tetragonal Si$_2$BP [I-42d] was studied in DFT-HSE06, where its calculated band gap E$_g$ equals 0.95 eV.

trigonal YZr$_2$N$_3$ [P-3m1] was studied in DFT-r2SCAN, where its minimum ħω_p over polarizations equals 5.39 eV, its ratio of the second-largest to the largest principal plasma energy equals 1, its fraction of incident solar radiation absorbed by a flat surface equals 24 %, its visible light transmittance of a film 10 nm thick equals 80 %, its plasmonic FOM (−Re ε/Im ε) at 633 nm equals 4.16 and its optical reflectance for 633 nm light equals 87 %.